Calculated properties

compound; system; theory; remark; Bader charge of Ne [e]; largest displacement of an atom of the glass [Å]; strain energy of the glass [eV]
vitreous Ga2O3; one Ne atom, at one cell's bottleneck, in a ring of 4 Ga and 4 O atoms, centred 1.59 Å from the nearest atom of the undisturbed glass, closest contact Ne to O 2.20 Å, at the transition state; r2SCAN+rVV10; a learned potential made the glass; -0.07; 0.65; 0.89